hybrid DFT (HSE06) gives a near-interface V_Ga-H defect at Si3N4 on the polar faces of Al0.25Ga0.75N (interface 1: metal-face Al0.25Ga0.75N(0001)/Si3N4, 3.2 Å into Al0.25Ga0.75N) (remark: one site in one model; the defect moves or rebonds away from this site; includes a wider rearrangement of the stack; a broken-symmetry spin state; this method missed its lab check) a transition level above valence band of Al0.25Ga0.75N (+4/+1) of 0.68 eV.
RPBE on r2SCAN geometries predicts that a primary knock-on gallium atom in ordered In0.5Ga0.5As (CuAu-type ordered zincblende, As_4 first-neighbour shell, 144 atoms, T = 0 K, direction about 3° from [001] and 55° to the closest bond, passing 1.9 Å from the As atom 4.6 Å ahead, one MD run with a 14.3 eV recoil) (remark: not checked against measurements) has an energy stored in the relaxed damage of 4.25 eV.
DFT-PBEsol gives the band of the scissor of GeH2 bonded to C and Si (mixed with the rock of CH3 bonded to Ge; one mode per cell) at the reacting site after the step GeH3CH3(g) → GeH2CH3* + H* (at the two atoms of one dimer (bare Si and bare Si)) on bare Si(001)-2×1 (2.4 nm² surface cell) (remark: not checked against measurements; the product may have lower forms; rough, from few k-points) an infrared intensity (per cell, summed over both in-plane directions) of 59 km/mol.
r2SCAN ΔSCF gives a defect pair of Y substituting for Al and a N interstitial in aluminum nitride (AlN) (charge -1, atom: Al with 5 N at 1.86 to 1.94 Å, 1.9 Å from the defect) (remark: such values missed their lab check, which had only other elements) a core-level Al 2p binding-energy shift (relative to the perfect crystal) of -0.92 eV, an initial-state part of the Al 2p shift (relative to the perfect crystal) of -0.86 eV and a final-state (screening) part of the Al 2p shift (relative to the perfect crystal) of -0.06 eV.